First-principles data

compound, symmetry, case, functional, computed band gap [eV]
AlBN2, P3m1, at p = 10 GPa, HLE17, 5.4